PBEsol predicts that CdHg2Zn2Se5 (space group R3m, No. 160) has a lowest q = 0 optical phonon frequency ν_opt (minus sign if imaginary) of 18.83 cm^-1.

LDA predicts that Ga2AlBSb4 (space group P3m1, No. 156) has a lowest q = 0 optical phonon frequency ν_opt (minus sign if imaginary) of 38.86 cm^-1.

HSE06 gives CrNiO3 (space group R-3) a lowest q = 0 optical phonon frequency ν_opt (minus sign if imaginary) of -144.2 cm^-1.

r2SCAN gives CsYW2O8 (space group P-3m1, No. 164) a lowest q = 0 optical phonon frequency ν_opt (minus sign if imaginary) of 37.23 cm^-1, an average high-frequency dielectric constant of 2.662, a polarization-averaged long-wavelength refractive index of 1.632 and a birefringence (n_e − n_o) of -0.036.

PBEsol gives Li2H4O2BrI (space group Pmm2, No. 25) (uniaxial strain ε = +0.5% along [001]) a lowest q = 0 optical phonon frequency ν_opt (minus sign if imaginary) of 45.62 cm^-1, an average high-frequency dielectric constant of 3.287 and a polarization-averaged long-wavelength refractive index of 1.813.

PBEsol predicts that Ba3SrHf4O12 (space group Amm2) (+1.2% biaxial strain in the (001) plane) has a lowest q = 0 optical phonon frequency ν_opt (minus sign if imaginary) of -40.39 cm^-1, an average high-frequency dielectric constant of 4.689 and a polarization-averaged long-wavelength refractive index of 2.165.

PET-OMat-S (machine-learned potential) gives Al2P (space group P-3m1, No. 164) a lowest q = 0 optical phonon frequency ν_opt (minus sign if imaginary) of 100.2 cm^-1.

PBEsol gives Nb2Cr3Mo (space group R-3m, No. 166) (biaxial ε_∥ = -0.5%, (0001) plane) a lowest q = 0 optical phonon frequency ν_opt (minus sign if imaginary) of 157.8 cm^-1.

PBEsol predicts that SrSnF6 (space group P312, No. 149) has a lowest q = 0 optical phonon frequency ν_opt (minus sign if imaginary) of 60.60 cm^-1, an average high-frequency dielectric constant of 2.062, a polarization-averaged long-wavelength refractive index of 1.436 and a birefringence (n_e − n_o) of 0.023.

r2SCAN predicts that BeHg3S2Se2 (space group Fmm2, No. 42) (biaxial ε_∥ = +1%, (001) plane) has a lowest q = 0 optical phonon frequency ν_opt (minus sign if imaginary) of 22.15 cm^-1.

rVV10 predicts that HfZrSe2Te2 (space group Cm, No. 8) (biaxial ε_∥ = +1.5%, (100) plane) has a lowest q = 0 optical phonon frequency ν_opt (minus sign if imaginary) of 52.15 cm^-1.

HSE06 predicts that Nb4MoAl (space group P4/mmm, No. 123) has a lowest q = 0 optical phonon frequency ν_opt (minus sign if imaginary) of 96.11 cm^-1.

SevenNet-l3i5 (machine-learned potential) predicts that Ca2CuO2F2 (space group I4/mmm, No. 139) has a lowest q = 0 optical phonon frequency ν_opt (minus sign if imaginary) of -102.4 cm^-1.

PBEsol predicts that NbRh (space group P4/mmm, No. 123) (+1.6% equibiaxial strain in (100), other strain components zero) has a lowest q = 0 optical phonon frequency ν_opt (minus sign if imaginary) of 143.8 cm^-1.

HSE06 gives rock-salt TiC (uniaxial strain ε = -1% along [111]) a lowest q = 0 optical phonon frequency ν_opt (minus sign if imaginary) of 526.2 cm^-1.

r2SCAN gives LiAg3TiSe4 (space group P-43m, No. 215) a lowest q = 0 optical phonon frequency ν_opt (minus sign if imaginary) of 27.57 cm^-1, an average high-frequency dielectric constant of 5.969, a polarization-averaged long-wavelength refractive index of 2.443 and a birefringence (n_e − n_o) of 0.000.

optPBE-vdW predicts that TiZnAl (space group P-6m2) has a lowest q = 0 optical phonon frequency ν_opt (minus sign if imaginary) of 102.6 cm^-1.

PET-MAD-S 1.6 (machine-learned potential) gives TiMoCN (space group P-3m1, No. 164) a lowest q = 0 optical phonon frequency ν_opt (minus sign if imaginary) of 123.2 cm^-1.

HSE06 predicts that CoPt3O6 (space group Cmmm, No. 65) (at a pressure of 4 GPa) (remark: not the ground state) has a lowest q = 0 optical phonon frequency ν_opt (minus sign if imaginary) of 111.8 cm^-1.

PBEsol gives BaSrTe2 (space group R-3m) (+3% uniaxial strain along [11-20], other dimensions held) a lowest q = 0 optical phonon frequency ν_opt (minus sign if imaginary) of 73.31 cm^-1, an average high-frequency dielectric constant of 6.154 and a polarization-averaged long-wavelength refractive index of 2.481.

vdW-DF2 predicts that kesterite-type Cu2ZnSnSe4 has a lowest q = 0 optical phonon frequency ν_opt (minus sign if imaginary) of 53.78 cm^-1.

SevenNet-l3i5 (machine-learned potential) predicts that LaYCN2O2 (space group P3m1, No. 156) (at a pressure of 5 GPa) has a lowest q = 0 optical phonon frequency ν_opt (minus sign if imaginary) of 101.6 cm^-1.

PBEsol predicts that YIn4P5 (space group I-4m2, No. 119) has a lowest q = 0 optical phonon frequency ν_opt (minus sign if imaginary) of 31.07 cm^-1.

r2SCAN gives Mg4SbPN6 (space group Cm, No. 8) a lowest q = 0 optical phonon frequency ν_opt (minus sign if imaginary) of 184.8 cm^-1, an average high-frequency dielectric constant of 4.450 and a polarization-averaged long-wavelength refractive index of 2.110.